First-principles data

Within r2SCAN, the (110) surface of Ta2NbRu2Cu in P4mm (4.3 Å film) is found to have a DOS within ~0.2 eV of EF of 0.961 states/eV per atom.
Ge substituting for Sb in LiTl2SbCl6 in C2/m (1 in 4) was studied in HSE06, where its unit cell dimension a equals 12.61 Å, its cell length b equals 7.275 Å, its unit cell dimension c equals 7.352 Å, its average distance from the dopant site to its 6 nearest neighbors equals 2.469 Å and its per-atom volume change ΔV/V0 equals -1.774 %.
Within r2SCAN+SOC, Rh_{Cu}^{0} (site 2 of 2) in Ba-Rh-Cu compound BaRhCu2 in R3m, rhombohedral (relative to the pure elements, supercell of 32 atoms) (remark: doubtful: it includes the strain energy of another functional's geometry) is found to have a formation energy of -0.12 eV.
Within r2SCAN, beryllium cadmium oxide (BeCd2O3) in Cmc21, orthorhombic is found to have an effective mass of electrons of 0.25 m_0.
SnSi2Ge3C2 in Pmm2, orthorhombic was studied in PBEsol, where its V/N equals 15.9 Å³ per atom.
The (100) surface of Ag2Zn2Sn in P4/mbm (7.8 Å film) was studied in PBEsol, where its mean nearest-neighbor separation equals 2.693 Å, its z_max − z_min of the slab's atomic positions equals 6.370 Å and its shortest nearest-neighbor distance equals 2.595 Å.
La8Sb2Se5S in Cm, monoclinic (distant dopant pair) was studied in LDA, where its DOS within ~0.4 eV of EF equals 0.499 states/eV per atom.
Within HSE06, the (0001) surface of C40 TiSi2 (film 8.7 angstroms in thickness) is found to have a DOS within ~0.2 eV of EF of 0.319 states/eV per atom.